DFT results

At the r2SCAN+rVV10 level, Pb_Al in Al₂Co₃Mo₃ (space group #155) (1 in 8) shows a ΔE_sub of 2.29 eV.

At the r2SCAN level, In_Ca⁰ (14-fold site) in Ca₅Ga₂In (space group #69) (32-atom cell) shows a density of states N(E) averaged over approximately EF ± 0.4 eV of 0.658 states/eV per atom.

According to PBEsol, a neutral Zn-on-Sn antisite (site 1 of 3) in Ca2AgZn3Sn4 (space group P-4m2) (30-atom cell, from the pure elements) (remark: doubtful: it relaxed to a cell whose proportions differ from the given one's by over 8%) has an E_f of 0.02 eV.

According to PBEsol, ordered Sc₀.₇₅Ga₀.₂₅N (space group #15) has a hole effective mass mh* harmonically averaged over directions of 0.484 m_0.

At the PET-OMat-S (machine-learned potential) level, Bi substituting for Hf in Ba3Hf2ZrO9 (space group P-3m1) (1 in 6) shows a ΔE_sub of 8.60 eV.

According to HSE06+D3, a two-dimensional crystal of Cl₂NbSe₂ (space group #2) (1 layer) has an electron band mass of 1.32 m_0.

According to HSE06+D3(BJ), a two-dimensional crystal of Mo₂ReSe₈W (space group #6) (3 layers) has a density of states N(E) averaged over approximately EF ± 0.2 eV of 0.175 states/eV per atom.

According to HSE06, the (0001) surface of GdCd3 (space group P63/mmc) (7.4 Å film) has a spin polarization around the Fermi energy of -31.12 % and a maximum local spin moment of 7.309 Bohr magnetons.

At the r2SCAN+SOC level, Li_Pt in L1₁-ordered CuPt (1 in 16) (remark: doubtful: it includes the strain energy of another functional's geometry) shows a ΔE_sub of -0.11 eV.

At the BEEF-vdW level, a (101)-oriented BaCaPt surface (space group #129) (12.2 Å film) (remark: doubtful) shows a density of states N(E) averaged over approximately EF ± 0.2 eV of 0.524 states/eV per atom.

According to r2SCAN, a (110)-oriented HfO₆V₂ surface (space group #12) (6.5 Å film) has a conduction band minimum below the vacuum level of 4.61 eV.

At the SevenNet-0 (machine-learned potential) level, a neutral Zn vacancy (site 2 of 3) in HgZn5Te6 (space group P-4m2) (24-atom cell, from the pure elements) shows an E_f of 1.83 eV.

At the LDA level, Ga_Hg in AlClHgS (space group #156) (1 in 9) shows a computed largest eigenvalue gap in the neighborhood of the Fermi level of 1.211 eV and a computed electronic gap between occupied and empty levels of 0.000 eV.

At the SevenNet-0 (machine-learned potential) level, GdInNi₂Pd₂ (space group #44) shows a bulk modulus K of 122 GPa.

At the HSE06 level, Cl_Br in vacancy-ordered double perovskite cesium tellurium bromide (1 in 24) (remark: doubtful: it includes the strain energy of another functional's geometry) shows a ΔE_sub of -0.19 eV.

At the PBEsol+DMFT level, CuF₆Rh (space group #163) shows a highest long-lived on-site d-electron moment in the paramagnetic (PM) phase of 0.953 Bohr magnetons and a largest unscreened (instantaneous) d-shell local moment of 1.341 Bohr magnetons.

At the HSE06 level, V_Ge⁰ in Cu₂GeSTe₂ (space group #8) (30-atom cell, from the pure elements) (remark: doubtful: it includes the strain energy of another functional's geometry) shows an E_f of 1.62 eV.

According to r2SCAN+SOC, BaInZn (space group #12) has a density of states N(E) averaged over approximately EF ± 0.4 eV of 0.649 states/eV per atom.

At the r2SCAN level, V_Ba⁰ in Ag₂BaSn₃ (space group #191) (36-atom cell) shows an avg. 1NN radial relaxation around the defect (+ outward, − inward) of -0.149 angstrom and a max. displacement of host atoms of 0.761 angstrom.

According to PBEsol, a (100)-oriented Ba₂CuN₂ surface (space group #139) (6.0 Å film) has a specific surface energy of 0.93 J/m².

According to LDA, Co₂NiY₃ (space group #123) has a magnetic moment per atom of 0.18 Bohr magnetons per atom.

According to PBEsol, Mn_Co in Co₂IrNi (space group #123) (12.5% Mn) (remark: doubtful) has a density of states N(E) averaged over approximately EF ± 0.4 eV of 1.227 states/eV per atom, a spin polarization around the Fermi energy of -29.31 %, a total spin magnetic moment of the cell of 12.07 Bohr magnetons and a maximum local spin moment of 2.402 Bohr magnetons.

According to r2SCAN, a (100)-oriented IrTiZn₂ surface (space group #11) (9.9 Å film) has a computed bandgap energy of 0.00 eV.

According to r2SCAN, SrSn2Te3 (space group P-3m1) has an electron band mass of 0.19 m_0.